Calculated properties

Calculations on neutral v_V in zircon lutetium orthovanadate (cell size N_atoms = 36) with PBE yield a net spin moment of the cell of 5 μB and a largest spin moment on one atom of 1.006 μB. With PBEsol+D3, we obtain for O_F (site 1 of 4) in PbCaF4 in P21/m (dopant: O, 6.25%) a net spin moment of the cell of 1 μB and a largest spin moment on one atom of 0.442 μB.